First-principles data

- CsKGa2H8 in R-3: DFT (r2SCAN) electron band mass 0.64 m_0
- KNa2Sb in Fm-3m, #225: r²SCAN+rVV10 energy above the convex hull 0.0 meV per atom, cohesive energy 2.08 eV per atom, crystallographic density D_x 3.05 g/cm3, SOC-corrected formation energy -0.588 eV per atom
- K2TmYO4 in P2/m, #10: r²SCAN shifted to the HSE06 gap refractive index n (λ → ∞) 1.79, ε_∞ 3.21, refractive index at a wavelength of 589 nm 1.82, Δn (long-wavelength limit) 0.065, Δn at 589 nm 0.070, V_d 44
- LiInUBr6 in P-31c, #163: r²SCAN+U E_form -1.46 eV per atom
- CaLa2PtO6 in P2_1/c, #14: DFT (r2SCAN) calculated smallest direct band-gap energy E_g,dir 2.76 eV, calculated SOC-corrected band gap 2.65 eV
- Na3GaSn3S8 in R-3m, #166: DFT (r2SCAN) DOS at E_F with SOC 0.26 per eV per atom
- LaRhAl4Ge2 in P4/mmm: DFT (r2SCAN) ratio of absorption cross-section to particle volume for a small sphere suspended in water at wavelengths of 400 to 700 nm 13 μm²/μm³, ratio of absorption cross-section to particle volume for a small sphere suspended in water at wavelengths of 700 to 1350 nm 4.4 μm²/μm³
- SrCdGeSe4 in Ama2, #40: hybrid DFT (HSE06) calculated E_g 2.34 eV [observed: band gap = 1.9 eV (orthorhombic)]
- V2WCr2 in Cmcm: DFT (r2SCAN) DOS(E_F) 0.74 per eV per atom
- Na4Ca2TiAs4 in Cc, #9: r²SCAN+rVV10 V/N 25.1 Å3/atom
- Os2O3F7 in P2_1/c, #14: r²SCAN+rVV10 Os 5d orbital occupancy per atom 4.8, occupied Os 5d band center relative to the valence band maximum -5.93 eV, O 2p orbital occupancy per atom 4.4, occupied O 2p band center relative to the valence band maximum -3.96 eV, F 2p orbital occupancy per atom 5.5, occupied F 2p band center relative to the valence band maximum -4.28 eV
- Na2CaSbH in P4/mmm, #123: r²SCAN shifted to the HSE06 gap calculated blueshift of the absorption onset from the bandgap 1.05 eV, energy at which direct absorption first reaches 10 per micrometre 2.18 eV, α_dir(589 nm) 0.00 per μm, η_max of an ideal 0.5 μm thick solar cell (direct transitions only) 8.3 %
- Mn in Cmcm, #63: DFT (r2SCAN) 3d-projected local density of states at the Fermi level per eV per manganese atom 0.40
- Y3Mg3NiPt2 in P-62m, #189: DFT (r2SCAN) mean Bader charge on yttrium atoms 1.62 e, mean Bader charge on magnesium atoms 1.37 e, mean Bader charge on nickel atoms -3.32 e, mean Bader charge on platinum atoms -2.83 e
- Ni6Ge2B in P-62m: DFT (r2SCAN) Im ε_inter at ħω = 0.5 eV 42, Im ε_inter at ħω = 0.75 eV 23, Im ε_inter at ħω = 1 eV 25, Im ε_inter at ħω = 1.25 eV 23, Im ε_inter at ħω = 1.5 eV 23, Im ε_inter at ħω = 2 eV 23
- K2TlLaF8 in P2/m: DFT (r2SCAN) V/N 16.1 Å3/atom
- LaIrSbO6 in P312, #149: r²SCAN shifted to the HSE06 gap calculated blueshift of the absorption onset from the bandgap 0.08 eV, energy at which direct absorption first reaches 10 per micrometre 1.81 eV, η_max of an ideal 0.5 μm thick solar cell (direct transitions only) 20.1 %
- YSc2Mg in P4/mmm, #123: DFT (r2SCAN) bare intraband plasma frequency ħω_p 2.46 eV, lowest unscreened intraband plasma energy over electric-field directions 1.41 eV, lowest-energy plasmon 12.14 eV, negative of the ratio of the real to the imaginary part of the permittivity at 633 nm 0.20, solar absorptance at zero transmittance 43 %, visible transmittance T_vis at a film thickness of 10 nm 29 %
- Y4Rh3In in P4/mmm, #123: DFT (r2SCAN) E_form -0.74 eV per atom
- Sr2Sc2Bi2S in I4/mmm: r²SCAN+rVV10 electric field gradient V_zz at Sr -3.69 ×10²¹ V/m², Sr-site field-gradient asymmetry parameter 0.00, unsigned quadrupole coupling constant (QCC) of Sr 27.2 MHz, highest zero-field quadrupole resonance frequency of the Sr nuclei 4.54 MHz, electric field gradient V_zz at Sc -6.07 ×10²¹ V/m², Sc-site field-gradient asymmetry parameter 0.40
- EuAtCl in Pnma, #62: r²SCAN+rVV10 magnitude of the spin contribution to the europium magnetic moment in the presence of SOC 6.87 μB, total spin moment M_spin with spin–orbit coupling (SOC) 6.98 μB per formula unit
- perovskite RbMnF3: r²SCAN+U shifted to the HSE06 gap refractive index n (λ → ∞) 1.51, ε_∞ 2.27, refractive index at a wavelength of 589 nm 1.52, V_d 78, energy at which direct absorption first reaches 1 per micrometre 6.84 eV, calculated blueshift of the absorption onset from the bandgap 1.35 eV [observed: refractive index = 1.478 (at 589 nm), electronic permittivity = 2.1 (300 K, infrared reflectivity)]
- Zr6CoRh2 in Amm2, #38: DFT (r2SCAN) E_form -0.40 eV per atom
- AuPbSb in P63mc: r²SCAN+rVV10 mean Bader charge on gold atoms -0.70 e, mean Bader charge on lead atoms 0.63 e, mean Bader charge on antimony atoms 0.07 e